Computed values

thermal ALD of HfSi on Si-terminated HfSi(210) (axes b < c < a) from Hf(CH3O)(MeCp)2(CH3), then SiH3N(CH3)2, doses: 10 Pa for 2 s then 100 Pa for 10 s, with 5 s purges by a mean-field microkinetic model on RPBE//rev-vdW-DF2 (worse than guessing on published processes) (remark: this model missed its lab check; the model has no sink for the precursor's carbon, so any that stays limits growth; no growth of HfSi; that may be false, as this functional puts deposition too far uphill) => net growth per cycle (GPC) of Hf at 400 °C 0.00 atoms/nm², net growth per cycle (GPC) of Si at 400 °C 0.00 atoms/nm²